crystal  symmetry  case  theory  remark  half the trace of the surface stress tensor (tensile positive) [N/m]
tetragonal EuPd₂Sb₂  P4/nmm, No. 129  (101) face, terminated by a half layer of Eu, with PdSb beneath  r2SCAN  -  0.8
orthorhombic CaIn₂Pt  Cmcm, No. 63  (100) face, CaIn2Pt-terminated, with CaIn2Pt beneath  r2SCAN  -  1.0
cubic CuF₆Nb  Fm3̄m, No. 225  (110) face, terminated by 2 F, with CuNbF₂ beneath  r2SCAN  -  0.7
monoclinic thulium tantalate (TmTaO₄)  P2/c, No. 13  (010) face, terminated by 2 O, with Tm beneath  r2SCAN  4f levels left out  1.6
tetragonal MgRu₂Sc₃  P4/mmm, No. 123  (100) face, terminated by a half layer of Sc, with MgRu₂ beneath  r2SCAN  -  0.7
La2NiGa12  P4/nbm  (102) surface, ending in Ga over 2 Ga, Ga, 2 Ga, Ga, La2Ni and 2 Ga  r2SCAN  -  1.4
monoclinic BrI₃Pb₃S  P2₁/m, No. 11  (100) face, I-terminated, with I and Pb beneath  r²SCAN+rVV10  -  0.1
NaCl-type tin antimonide  -  (100) face, SnSb-terminated, with SnSb beneath  r²SCAN+rVV10  -  0.4